Calculated properties

When a (110)-oriented surface of tetragonal AlN (aluminum nitride) (space group P4_2/mnm) (16.8 Å film) is calculated with PBEsol, the surface energy σ is 2.48 J/m2.